Calculated properties

When the (110) facet of Ir3V2Mg [P4/mmm] (d_slab = 9.9 Å) is calculated with DFT (r2SCAN), the mean distance to the closest neighbouring atom is 2.548 Å, the slab thickness d between the centres of the outermost atoms is 8.800 Å and the minimum atomic pair distance r_min is 2.427 Å.
When the (010) facet of Li2KAs [Pmmn] (d_slab = 9.9 Å) is calculated with hybrid DFT (HSE06), the mean distance to the closest neighbouring atom is 2.736 Å, the slab thickness d between the centres of the outermost atoms is 9.136 Å and the minimum atomic pair distance r_min is 2.516 Å.
When the (010) facet of ordered In0.5Ga0.5As0.75Sb0.25 [Cm] (d_slab = 4.2 Å) is calculated with DFT (r2SCAN), the mean distance to the closest neighbouring atom is 2.487 Å, the slab thickness d between the centres of the outermost atoms is 3.382 Å and the minimum atomic pair distance r_min is 2.396 Å.
When a (100)-oriented film of ordered Mg0.25Zn0.75O (~11 Å thick, outermost Zn replaced by Sn) is calculated with DFT-PBEsol, the mean distance to the closest neighbouring atom is 2.073 Å, the distance between the outermost atomic planes is 10.45 Å and the distance from a substituted site to the nearest host atom in the film is 2.192 Å.
When a sheet of ZrS2I2 [P-1] (3 layers) is calculated with HSE06+D3, the mean distance to the closest neighbouring atom is 2.510 Å, the distance between the outermost atomic planes is 18.09 Å and the average interlayer distance d is 7.070 Å.
We ran DFT (r2SCAN) on the (0001) facet of In2Cu3 [P-3m1] (d_slab = 5.4 Å) and found that its mean distance to the closest neighbouring atom is 2.565 Å, its slab thickness d between the centres of the outermost atoms is 3.797 Å and its minimum atomic pair distance r_min is 2.540 Å.
We ran hybrid DFT (HSE06) on the (100) facet of In2Sr2O5 [C2/m] (d_slab = 4.8 Å) and found that its mean distance to the closest neighbouring atom is 2.229 Å, its slab thickness d between the centres of the outermost atoms is 2.598 Å and its minimum atomic pair distance r_min is 2.102 Å.
When the (11-20) surface of Sc3GeS2 [P-3m1] (3.7 Å film) is calculated with DFT (r2SCAN), the mean distance to the closest neighbouring atom is 2.493 Å, the slab thickness d between the centres of the outermost atoms is 2.641 Å and the minimum atomic pair distance r_min is 2.434 Å.
We ran DFT (r2SCAN) on the (110) facet of Y2Sb [Pnma] (d_slab = 7.6 Å) and found that its mean distance to the closest neighbouring atom is 3.079 Å, its slab thickness d between the centres of the outermost atoms is 6.721 Å and its minimum atomic pair distance r_min is 3.035 Å.
We ran DFT-PBEsol on a (11-20)-oriented film of AlCoIr2 (~8 Å thick, outermost Al replaced by Ag) and found that its mean distance to the closest neighbouring atom is 2.452 Å, its distance between the outermost atomic planes is 7.293 Å and its distance from a substituted site to the nearest host atom in the film is 2.617 Å.
We ran DFT (r2SCAN) on the (10-10) surface of Sc3NiAl3Si2 [P-62m] (5.7 Å film) and found that its mean distance to the closest neighbouring atom is 2.583 Å, its slab thickness d between the centres of the outermost atoms is 4.468 Å and its minimum atomic pair distance r_min is 2.525 Å.
We ran HSE06+D3 on a 2D form of InLiI4O12 [P-1] (layer count 1) and found that its mean distance to the closest neighbouring atom is 1.827 Å, its distance between the outermost atomic planes is 6.991 Å, its unit cell dimension a is 4.829 Å and its lattice parameter b is 6.460 Å.
We ran hybrid DFT (HSE06) on the (110) facet of Rb2Te5 [C2/m] (d_slab = 20.2 Å) and found that its mean distance to the closest neighbouring atom is 3.057 Å, its slab thickness d between the centres of the outermost atoms is 18.50 Å and its minimum atomic pair distance r_min is 2.747 Å.
We ran DFT (r2SCAN) on the (010) facet of PdY2Ge [Amm2] (d_slab = 5.8 Å) and found that its mean distance to the closest neighbouring atom is 2.773 Å, its slab thickness d between the centres of the outermost atoms is 4.132 Å and its minimum atomic pair distance r_min is 2.533 Å.
We ran DFT (r2SCAN) on the (100) facet of Mo3Nb2 [C2/m] (d_slab = 19.4 Å) and found that its mean distance to the closest neighbouring atom is 2.673 Å, its slab thickness d between the centres of the outermost atoms is 17.93 Å and its minimum atomic pair distance r_min is 2.548 Å.
When the (010) facet of GaLa3Si [P21/m] (d_slab = 9.7 Å) is calculated with DFT-PBEsol, the mean distance to the closest neighbouring atom is 2.828 Å, the slab thickness d between the centres of the outermost atoms is 7.456 Å and the minimum atomic pair distance r_min is 2.472 Å.